DFT results

formula & space group & functional & largest spin moment on one atom [μB] \\
\hline
RuNaF6 & C2 & r²SCAN & 2.184 \\